HSE06 on r2SCAN geometries run on amorphous InGaZnO4, O vacancy (charge +1; the missing O was bonded to 1 Ga and 3 Zn; nearest metals Zn at 1.8 Å, Zn at 1.9 Å, Zn at 2.6 Å, Ga at 3.0 Å and In at 3.4 Å) (remark: not checked against measurements; a learned potential made the glass; this form is never the stable one in HSE06) finished: standard deviation of the whole ESR pattern from In, Ga and H hyperfine splittings = 9.2 mT, standard deviation of the whole ESR pattern from In, Ga and H hyperfine splittings (without the nucleus that adds most) = 7.4 mT, participation ratio of the spin (as a share of a cell of about 170 atoms) = 0.042